DFT results

## Cd3ZnS2Te2 (space group P3m1)
HSE06 results
lattice constant a: 4.323 Å
lattice constant c: 14.17 Å
density: 5.226 g/cm³
mean distance to the nearest neighbour: 2.551 Å
shortest distance from Te to its first shell of neighbours: 2.661 Å
longest distance from Te to its first shell of neighbours: 2.842 Å

## Ge2Si (space group P3m1, #156)
r2SCAN results
lattice constant a: 3.950 Å
lattice constant c: 9.673 Å
density: 4.404 g/cm³
mean distance to the nearest neighbour: 2.407 Å
shortest distance from Si to its first shell of neighbours: 2.396 Å
longest distance from Si to its first shell of neighbours: 2.413 Å

## PtBa4P (space group P2/m, #10), ε_biax = +1% in the (010) plane
r2SCAN results
lattice constant a: 7.963 Å
lattice constant b: 4.603 Å
lattice constant c: 8.110 Å
density: 4.331 g/cm³
mean distance to the nearest neighbour: 3.147 Å
shortest distance from P to its first shell of neighbours: 3.162 Å

## Ca2SiTe4 (space group I-42m, #121)
r2SCAN results
lattice constant a: 7.626 Å
lattice constant c: 10.15 Å
density: 3.481 g/cm³
mean distance to the nearest neighbour: 2.678 Å
mean distance from Ca to its 4 nearest neighbours: 3.073 Å

## GaAl3P2Bi2 (space group R3m), +1.5% biaxial strain in the (0001) plane
r2SCAN results
lattice constant a: 4.241 Å
lattice constant c: 40.89 Å
density: 4.933 g/cm³
mean distance to the nearest neighbour: 2.501 Å
shortest distance from Ga to its first shell of neighbours: 2.532 Å
longest distance from Ga to its first shell of neighbours: 2.736 Å

## zinc-blende cadmium oxide
r2SCAN results
lattice constant a: 5.094 Å
density: 6.452 g/cm³
mean distance to the nearest neighbour: 2.206 Å
shortest distance from Cd to another atom: 2.206 Å
measured: CdO (Fm-3m): density = 8.15 g/cm³ (293 K, crystalline)

## CdSnF6 (space group Fm-3m), at 16 GPa
r2SCAN results
lattice constant a: 7.967 Å
density: 4.533 g/cm³
mean distance to the nearest neighbour: 1.929 Å
mean distance from the Sn site to its 6 nearest neighbours: 1.908 Å

## 8H-ZnS (space group P63mc)
r2SCAN results
lattice constant a: 3.809 Å
lattice constant c: 24.91 Å
density: 4.134 g/cm³
mean distance to the nearest neighbour: 2.333 Å
shortest distance from S to its first shell of neighbours: 2.333 Å
longest distance from S to its first shell of neighbours: 2.338 Å
measured: a = 3.82, c = 24.96 Å (8H); ZnS (wurtzite, P63mc): density = 4.087 g/cm³ (298 K, artificial, 0.15% Fe total impurity)